| Compound | Space group | Method | Remark | Total-energy difference E − E_P4mm [meV/atom] |
|---|---|---|---|---|
| AgIn | R-3m | PBEsol+D3(BJ) | doubtful: it includes the strain energy of another functional's geometry | -3.88 |